Simulation summary

clean Mo(110) surface, MoO2Cl2 adsorbed on a full inhibitor layer of acetylacetone (enol) (bound by Hacac → C5H7O2* + ½ H2; 3.3 per nm²), 1.54 nm² of surface per supercell
functional: r2SCAN+rVV10
remark: the adsorbed precursor is ionized, so this holds only at about one per cell
shortest distance from the molecule's O to an inhibitor's H: 2.43 Å
height of the precursor's Mo above the undisturbed layer's top heavy atom: 2.1 Å
net Bader charge of the adsorbed molecule: -0.50 e